{"formula": "CH3CH(CH3)OH on ethylbenzene-modified Mo(110) (1.7 ethylbenzene molecules nm⁻²)", "case": "1.75 nm² cell, PhEt: ethylbenzene", "xc": "rev-vdW-DF2", "remark": "the search may have missed a lower arrangement of the layer", "shortest adsorbate-to-substrate O–Mo bond distance [Å]": 2.38, "length of the longest C-C bond within the adsorbed species [Å]": 1.52, "C–O bond distance in the adsorbate [Å]": 1.46}
{"formula": "BuPO3H2 adsorbed on bare β-Mo2N(001)", "case": "coverage 0.69 per nm², intact", "xc": "rev-vdW-DF2", "remark": "partly dissociated, with a bond stretched by over 18%; the surface is metastable, as it has a lower form; at best metastable, as a reacted form is lower in r2SCAN+rVV10", "shortest O(adsorbate)-Mo(surface) bond length [Å]": 2.06}